tetragonal La2Ni3CuGe4 in P-4m2 / r2SCAN / bulk modulus 117 GPa
Ni4GaSi in Pmc21 / r2SCAN / unscreened plasma energy of the conduction electrons 2.94 eV / smallest principal value of unscreened ħω_p 2.44 eV / lowest bulk plasmon energy 19.31 eV / plasmonic FOM (−Re ε/Im ε) at 633 nm 0.37 / solar-weighted absorptance of an optically thick sample 40 % / T_lum (film thickness 10 nm) 30 %
monoclinic C8H8Ag2N6O7S in Cc / r²SCAN+rVV10 / average volume of silver atoms by Bader partitioning 20.6 Å3 / average volume of carbon atoms by Bader partitioning 9.2 Å3 / average volume of oxygen atoms by Bader partitioning 15.7 Å3 / average volume of nitrogen atoms by Bader partitioning 10.6 Å3 / average volume of hydrogen atoms by Bader partitioning 4.7 Å3 / average volume of sulfur atoms by Bader partitioning 23.7 Å3
rhombohedral Ti2CN in R-3m / r2SCAN / bulk modulus 281 GPa
monoclinic Y2PdSi2 in C2/m / r2SCAN / net spin moment 0.1 μB per atom
trigonal CsFe(SO4)2 in P-3 / r²SCAN+U / mn* parallel to the (001) plane 6.1 m_e
triclinic K2U3O8(TeO3)2 in P-1 / r²SCAN shifted to the HSE06 gap / long-wavelength index of refraction 1.90 / ε_inf 3.61 / refractive index at 589 nm 1.95 / double refraction at long wavelengths 0.115 / refractive-index anisotropy at 589 nm 0.126 / Vd 26
monoclinic KGaNpO5 in C2/c / r2SCAN / me* at 3° from c 1.4 m_e / b-axis electron effective mass 6.6 m_e / effective mass of electrons at an angle of 3° to the normal of the (100) plane 9.4 m_e
tetragonal Cs2CaCdP2 in P-4m2 / r²SCAN+rVV10 / average volume of cesium atoms by Bader partitioning 38.0 Å3 / average volume of calcium atoms by Bader partitioning 14.0 Å3 / average volume of cadmium atoms by Bader partitioning 23.0 Å3 / average volume of phosphorus atoms by Bader partitioning 36.5 Å3
tetragonal SrAu4ZnIn in I-4m2 / r2SCAN / imaginary part of the interband dielectric function at 0.5 eV 52 / imaginary part of the interband dielectric function at 0.75 eV 68 / imaginary part of the interband dielectric function at 1 eV 40 / imaginary part of the interband dielectric function at 1.25 eV 32 / imaginary part of the interband dielectric function at 1.5 eV 26 / imaginary part of the interband dielectric function at 2 eV 20
ErRu2Ge2 in I4/mmm / r2SCAN / abs(CQ) for Ge 30.0 MHz / highest pure quadrupole resonance frequency of germanium 5.01 MHz
monoclinic Th(AsO4)Br in C2/m / r2SCAN / number of 4p electrons per arsenic atom in filled states 1.1 / normalized first moment of the occupied As 4p projected density of states about the VBM -6.04 eV / number of 2p electrons per oxygen atom in filled states 4.8 / normalized first moment of the occupied O 2p projected density of states about the VBM -3.66 eV / number of 4p electrons per bromine atom in filled states 5.4 / normalized first moment of the occupied Br 4p projected density of states about the VBM -1.34 eV
TiVCrMn in P4mm / r2SCAN / shear modulus 61.6 GPa / Young's modulus E 148 GPa / Poisson's ratio 0.20 / density ρ 6.15 g/cc / B 82.7 GPa / AU 0.33
orthorhombic W2FeB2 in Immm / r2SCAN / net spin moment 0.0 μB per atom
trigonal Sr3Al2PuO9 in P-3m1 / r²SCAN shifted to the HSE06 gap / no(589 nm) 2.20 / c-axis refractive index at 589 nm 2.21
orthorhombic Ca2InAlS5 in Cmc21 / HSE06 / computed VBM–CBM gap 3.1 eV
tetragonal LaZn3Ga in I4mm / r2SCAN / real part of the dielectric function at 633 nm 2.2 / Im(ε) at 633 nm 20
monoclinic NdEr3S6 in P21/m / r2SCAN / shear modulus 38.4 GPa / Young's modulus E 99.4 GPa / Poisson's ratio 0.29 / density ρ 6.01 g/cc / B 79.4 GPa / AU 0.24
orthorhombic YMoGe in Pnma / r2SCAN / number of 4p electrons per germanium atom in filled states 3.0 / DOS-weighted average of E − EF over occupied Ge 4p states -2.61 eV
YHf2Ru3 in P4/mmm / r2SCAN / spectral position of the reflectivity minimum 430 nm / minimum reflectance of the dip 41 %
tetragonal Ba2SrHf2O7 in I4/mmm / r2SCAN / formation energy -3.5 eV/atom
Li3Fe2O6 in C2/m / r²SCAN+U / plasma energy 0.26 eV / RMS Fermi velocity 0.88 ×10⁵ m/s / λ × ρ0 698 ×10⁻¹⁶ Ω m² / minimum unscreened plasma frequency 0.19 eV / largest intraband plasma frequency 0.30 eV / product of bulk resistivity and mean free path (ρ0λ) along the optimal axis 533 ×10⁻¹⁶ Ω m²
monoclinic Fe3CoP4 in Pm / r2SCAN (remark: metallic, and in good metals electrons carry most of the heat) / bulk modulus divided by modulus of rigidity 1.31 / speed of longitudinal sound waves 7.64 km s⁻¹ / vt 4.69 km s⁻¹ / average speed of sound 5.18 km s⁻¹ / Debye temperature 688 K / minimum lattice thermal conductivity κ_min 1.9 W m-1 K-1
La2CdPtO6 in P21/c / r2SCAN / Pt–O nearest-neighbor distance 2.03 Å / Cd–O nearest-neighbor distance 2.25 Å / La–O nearest-neighbor distance 2.39 Å
monoclinic Cu3Ti2Nb2O12 in C2/m / r2SCAN / average electron effective mass 1.60 m_e
tetragonal Y4Sn2N in I4/mmm / r2SCAN / stiffness matrix element C11 152 GPa / stiffness matrix element C12 29.9 GPa / stiffness matrix element C13 54.5 GPa / stiffness matrix element C33 125 GPa / stiffness matrix element C44 30.7 GPa / stiffness matrix element C66 59.2 GPa
orthorhombic Pd8Ge2As in Immm / r2SCAN / formation energy -0.4 eV/atom
monoclinic Tl3CaCu2F9 in C2 / r²SCAN+U / abs(CQ) for Cu 128 MHz / highest pure quadrupole resonance frequency of copper 65.8 MHz
monoclinic C14H14Cl2N4O4 in P21/c / r²SCAN+rVV10 / electric field gradient Vzz at Cl 35.4 ×10²¹ V/m² / Cl quadrupolar asymmetry parameter ηQ 0.11 / abs(CQ) for Cl 70.0 MHz / highest pure quadrupole resonance frequency of chlorine 35.1 MHz
orthorhombic KSrReH9 in Pnma / r2SCAN / electric field gradient Vzz at K -0.86 ×10²¹ V/m² / K quadrupolar asymmetry parameter ηQ 0.46 / abs(CQ) for K 1.26 MHz / highest pure quadrupole resonance frequency of potassium 0.651 MHz / electric field gradient Vzz at Sr -3.62 ×10²¹ V/m² / Sr quadrupolar asymmetry parameter ηQ 0.26
triclinic C8H20NiO8 in P-1 / r²SCAN+rVV10 / slope of Eg versus pressure 23.3 meV/GPa / computed V(dE_g/dV) -0.41 eV / computed volume deformation potential of the minimum direct band gap -0.35 eV / logarithmic volume derivative of the magnetic moment -0.01 / B 17.8 GPa
trigonal SrMnSbO6 in P312 / r²SCAN+U / perceptual lightness L* 39 / CIELAB a* 2 / yellowness (b*) -8 / CIELAB chroma 8